Computed values

When orthorhombic Li4Fe3CrO8 (C222) is calculated with r2SCAN+U, the atomic volume is 8.8 Å³/atom.
When trigonal NiMoPS2 (P3m1) is calculated with r2SCAN, the atomic volume is 16.5 Å³/atom.